Calculated properties

Fr<sub>2</sub>CsH<sub>3</sub> [No. 164] by r2SCAN -> bulk modulus 9 GPa
NiCr<sub>2</sub>GeO<sub>6</sub> [No. 146] by r2SCAN+U -> bulk modulus 229 GPa
LiMnFeSiN<sub>4</sub> [No. 82] by r2SCAN -> bulk modulus 162 GPa
LaGaGeO<sub>5</sub> [No. 55] by r2SCAN -> bulk modulus 181 GPa